Crystal	Space group	System	Theory	Remark	Result
SrYBS4	#11	neutral V_{S} (site 2 of 3), 28-atom supercell, referenced to the pure elements	PET-OMat-S+D3(BJ) (machine-learned potential)	-	formation energy E_f 3.97 eV
HgZn4S4Se	Cm	neutral S vacancy (site 2 of 4), 30-atom cell	HSE03	-	theoretical maximum gap around the Fermi energy 1.611 eV; theoretical E_LUMO − E_HOMO 1.611 eV
Ca2BiF	#14	-	r2SCAN meta-GGA	-	formation energy per atom -2.25 eV atom⁻¹
Y3Ni8Ga	Cm	neutral Ga-on-Y antisite (next to 1 Ga, 12 Ni and 3 Y), 36-atom cell	r2SCAN+SOC	-	D(E) averaged from about 0.4 eV below to about 0.4 eV above EF 0.767 states/eV per atom
Hf2PdAl3	#194	neutral Al_{Hf}, supercell of 36 atoms	vdW-DF2	-	D(E) averaged from about 0.4 eV below to about 0.4 eV above EF 0.694 states/eV per atom
CsKMg2Sb2	#99	-	AM05	-	mean atomic volume 34.8 Å3/atom
Sc4AgIn2Ga(10-10) surface	#166	4.2 Å thick film	HSE06 hybrid DFT	-	theoretical band gap Eg 0.00 eV
HfTa3C4	#139	neutral V_{Hf}, supercell of 32 atoms	HSEsol	-	D(E) averaged from about 0.4 eV below to about 0.4 eV above EF 0.198 states/eV per atom
Ti2Ni(101) surface	#140	13.2 Å thick film	GGA-PBEsol	-	electron work function 3.90 eV
Ti6Ni7Al16	#225	Sn_{Al} (12-fold site), 1-in-16 replacement	mBEEF	doubtful: it includes the strain energy of another functional's geometry	substitutional energy 1.09 eV
HfZrSi4C6	#8	-	GGA-PBEsol	-	directionally averaged hole effective mass (harmonic mean) 0.866 m_e; G_VRH 62.17 GPa; VRH-averaged elastic modulus E 168.1 GPa; largest normal-mode wavenumber at the simulation cell's Brillouin-zone center 790.0 cm-1; formation energy referenced to the Imm2 phases of ZrSi2C3 and HfSi2C3 0.195 meV per atom; Poisson's ratio (Voigt–Reuss–Hill average) 0.352
Lu3NiGa2Ge3	#189	-	r2SCAN meta-GGA	-	a 6.873 Å; c-axis lattice parameter 4.038 Å; mass density 9.457 g/cm^3; nearest-neighbor distance averaged over all atoms 2.648 Å; avg. distance from Ge to its 12 NNs 2.934 Å
NaCrSe2	#160	-	r2SCAN meta-GGA	-	a 3.746 Å; c-axis lattice parameter 20.73 Å
Sr5SSe4	I4/mmm	-	GGA-PBEsol	-	ΘD (elastic) 278.2 K
TiCu3Ag5	Imm2	-	r2SCAN meta-GGA	-	avg. distance from Ag to its 12 NNs 2.807 Å
VFeIrPt	#47	Co_{Fe}, 1-in-8 replacement	r2SCAN meta-GGA	doubtful	a 3.697 Å; lattice constant b 3.818 Å; c-axis lattice parameter 3.888 Å; mean dopant-site bond length (CN = 12) 2.674 Å; relative variation of the volume per atom -0.258 %
Ti3AlC	#166	Nb_{Al}, 1-in-7 replacement	r2SCAN meta-GGA	-	D(E) averaged from about 0.4 eV below to about 0.4 eV above EF 0.597 states/eV per atom
NiGe	#129	Pt_{Ni}, 1-in-16 replacement	HLE17	-	D(E) averaged from about 0.4 eV below to about 0.4 eV above EF 0.360 states/eV per atom
Ba4Au5Ge3	#8	neutral V_{Ge} (next to 3 Au), 36-atom supercell, referenced to the pure elements	TM	doubtful: it includes the strain energy of another functional's geometry	formation energy E_f 1.34 eV
Mg3BN3(110) surface	#123	4.4 Å thick film	HSE06 hybrid DFT	-	surface energy γ 0.77 J/m2
RbAlS2	#40	-	N12	-	direction-averaged optical dielectric constant 2.998; polarization-averaged long-wavelength refractive index 1.732
IrGe4	P3121	Mg substituting for Ge (site 2 of 3), 1 in 24	PET-MAD-S 1.6 (machine-learned potential)	-	substitutional energy -0.17 eV
CsKZn2As2(11-20) surface	#164	10.5 Å thick film	HSE12	doubtful: it includes the strain energy of another functional's geometry	surface energy γ 0.40 J/m2
ScMnGe(10-10) surface	#189	16.9 Å thick film	r2SCAN meta-GGA	doubtful	surface energy γ 1.70 J/m2